DFT results

| crystal | symmetry | functional | result |
|---|---|---|---|
| cubic Pr5Ru3Al2 | I2_13 | r2SCAN | D_calc 7.22 g/cm³; decomposition energy (negative if stable) 3 meV atom⁻¹; density of states at the Fermi level 0.61 per eV per atom |
| BaLaCu4O8 | Cmmm | r2SCAN | enthalpy of formation -1.60 eV/atom |